clean (10-10) surface of wurtzite ZnO, surface O atom (bonded to 2 Zn, and to Hf of the adsorbate; 0.2 Å below the adsorbate-free surface's top heavy atom) beside the adsorbed product of the step Hf(NMe2)3* → Hf(NMe2)2* + NMe2* (earlier: Hf(NMe2)4 dissociates at its bond to NMe2), coverage 0.75 × 10¹⁴ cm⁻² by r2SCAN+rVV10 (remark: the product may have lower forms) => min. O-Zn bond distance 2.00 angstrom, maximum O–Zn bond length 2.02 angstrom, r(O_surf–Hf_ads) 1.92 angstrom